1. Sc4Ga2CN (P-3m1), neutral Ga-on-Sc antisite (next to 3 N), 32-atom cell, from the pure elements: DFT-PBEsol formation energy 2.58 eV
2. orthorhombic Co3 Mo1 W2 (Pmm2), neutral Mo-site vacancy, 36-atom supercell, elemental reference states: DFT (r2SCAN) formation energy -0.18 eV